Simulation summary

1. Ba3LaGaIr2O12 in R3m, No. 160: DFT-HSE06 theoretical minimum direct band gap 1.74 eV
2. Ca3CTe in P-1, No. 2: DFT-r2SCAN atomic volume 31 Å^3/atom
3. trivanadium pentoxide in Cc, No. 9: r2SCAN+U ρ 4.69 g cm⁻³, signed distance to the hull of all other phases (positive above) -9 meV per atom; vs experimental value: V3O5 (Magnéli phase, P2/c): density = 4.76 g/cm³
4. InTaF3 in R-3, No. 148: DFT-r2SCAN ρ 6.77 g cm⁻³, signed distance to the hull of all other phases (positive above) 109 meV per atom, E_coh 5.00 eV/atom, D(E_F) 0.02 per eV per atom
5. (0001) AuRhO2 surface in R-3m, No. 166: DFT-r2SCAN (remark: may be polar) surface energy 1.1 J m-2
6. AlV(BO3)2 in R-3, No. 148: r2SCAN+U atomic volume 8 Å^3/atom
7. CaFeSn(PO4)3 in R3c, No. 161: r2SCAN+U maximum magnetic moment on an individual atom 4.05 μ_B, μ_0M_s 0.00 T, min(E_non-FM) − E_FM -17 meV per magnetic atom
8. Mn2C in Pnnm, No. 58: DFT-PBEsol K_0 235 GPa